MACE-MPA-0 (machine-learned potential) predicts that tetragonal LaIrRhAs<sub>2</sub> (P4/nmm, #129) has a bulk modulus K of 130 GPa.
GGA-PBEsol predicts that orthorhombic Co<sub>5</sub>Ga<sub>6</sub> (Immm, #71) has a bulk modulus K of 178 GPa.